Calculated properties

1. the reaction CH3OH* → CH3* + OH* on Ru(10-15) precovered with 1.8 PhEt per nm², 1.69 nm² cell, PhEt: ethylbenzene: rev-vdW-DF2 (remark: not checked against measurements) reaction energy at infinite separation of the adsorbed species -1.35 eV
2. SiClN(CH3)2* → SiN(CH3)2* + Cl* on the Sc/Si-terminated ScSi(010) surface (lattice constants c < a < b): rev-vdW-DF2 (remark: not checked against measurements) reaction energy at infinite separation of the adsorbed species -1.55 eV
3. Al(CH3)2Cl* → Al(CH3)Cl* + CH3* on Al-terminated Ni2Al3(10-11): r2SCAN+rVV10//rev-vdW-DF2 (remark: this method puts whole depositions too far uphill) reaction energy at infinite separation of the adsorbed species -0.20 eV
4. elementary step SiH2I2* → SiH2I* + I* on RuSi(110) (CsCl structure, Ru/Si termination) precovered with 7.2 Cl nm⁻², cell cross-section 0.97 nm^2: optB88-vdW//rev-vdW-DF2 (remark: not checked against measurements; the layer rearranges into a higher form than its reference, and a lower one may exist; an adsorbed state may be short-lived; the surface itself rearranges) reaction energy at infinite separation of the adsorbed species -0.45 eV
5. SiO2(101) (α-cristobalite, 4.9 single silanols/nm²), reaction O-Zr(C5H5)(NMe2)2* + O → O-Zr(C5H5)(NMe2)(NMeCH2)* + OH (hydrogen abstraction by a radical; following O-H* + ZrCp(NMe2)3 → O-Zr(C5H5)(NMe2)2* + HNMe2; the grafted Zr is bonded to one O of the surface), slab area 1.63 nm² per cell: HSE06-D3(BJ)//r2SCAN+rVV10 (remark: not checked against measurements) overall reaction energy ΔE (isolated reactants → isolated products) -0.55 eV
6. splitting of RhCl(PF3)2* into co-products RhCl(PF3)* and PF3* on the (211) face of rhodium: RPBE//rev-vdW-DF2 (remark: this method puts whole depositions too far uphill; a bond is so stretched that an adsorbate may be little more than its pieces) reaction energy at infinite separation of the adsorbed species -0.90 eV
7. Si2N2O glass, reaction Si-N + CH3OH → Si-OCH3 + H-N of one molecule with one Si-N bond, single typical site: bond length 1.72 Å, Si under attack with 4 N neighbors, departing N with 3 Si neighbors and angles to the bond of 118° and 128°: r2SCAN on r2SCAN+rVV10 geometries (remark: the same calculation in r2SCAN+rVV10 missed its lab check on reaction energies; a learned potential made the glass; other bonds change too; the attacked bond doesn't fully break) ΔE_rxn (vs. free molecule + empty glass, negative = favourable) 2.46 eV
8. the reaction RuO4* → RuO3* + O* on Al/Ru-terminated RuAl(110): r2SCAN+rVV10//rev-vdW-DF2 (remark: this method puts whole depositions too far uphill; the slab's lower magnetic state isn't used) reaction energy at infinite separation of the adsorbed species -0.18 eV